Within MACE-MPA-0 (machine-learned potential), RhCo (space group P-6m2, hexagonal) is found to have a volume of 12.9 Å³/atom.

CaMg4Zr (space group P-6m2) was studied in MACE-MPA-0 (machine-learned potential), where its volume equals 25.3 Å³/atom.